## Cr1 S2 (R3m, No. 160), P_S defect (site 1 of 2), 1-in-32 replacement
r²SCAN+D3(BJ) results
calculated largest gap near EF: 0.413 eV
calculated HOMO-LUMO energy gap ΔEHL: 0.000 eV

## I2 Zr1, atomically thin sheet
r2SCAN results
calculated largest gap near EF: 0.518 eV
calculated HOMO-LUMO energy gap ΔEHL: 0.518 eV